DFT results

Compound	Symmetry	Case	Theory	Calculated smallest valence-to-conduction band gap at the same k-point [eV]
K$_{2}$SeBr$_{6}$	No. 225	ε_[110] = -0.5%, uniaxial	PBE	1.970